HgCd$_{3}$Te$_{4}$ (space group P3m1) / DFT (PBEsol) (remark: doubtful: the gap is so narrow that the bands may be crossed or inverted) / computed minimum vertical band gap: 0.091 eV; vs experiment: Cd0.75Hg0.25Te (alloy, F-43m): optical gap 1.03 eV (film, electrodeposited, annealed at 300 C, optical absorption)
AuCu$_{3}$Mg$_{2}$ (space group R-3m) / DFT-LDA / average volume per atom: 14.6 Å3/atom
WCoPtNi (space group Pmmm) / rev-vdW-DF2 / near-Fermi-level density of states (DOS, window half-width ≈ 0.2 eV): 1.315 states/eV per atom
ZrHfSi$_{2}$O$_{8}$ (space group I-4), uniaxially strained by -1% along [001] / HSE06 hybrid DFT / computed minimum vertical band gap: 6.378 eV
Zn$_{3}$As$_{2}$ (space group Pn-3m) / DFT (PBE) / near-Fermi-level density of states (DOS, window half-width ≈ 0.2 eV): 0.184 states/eV per atom
Pt$_{3}$TiSSe$_{7}$ (space group Pm) / PBE+D3(BJ) / ⟨d$_{NN}$⟩ (Ti site, 6-fold coordination): 2.573 Å
Pb2HfZrO6 (space group R3m), -1.2% biaxial strain in the (11-20) plane / DFT (PBE) / strain-induced change in total energy: 3.278 meV/atom / mean biaxial stress (tension positive): -2.766 GPa
BaSrRu2O6 (space group Imm2), +3% uniaxial strain along [010] / SevenNet-0 (machine-learned potential) / average volume per atom: 13.2 Å3/atom